Computed values

beryllium zinc selenide (BeZnSe₂) (space group Pna2₁)
functional: r²SCAN
d_max from Be to its first coordination shell: 2.253 Å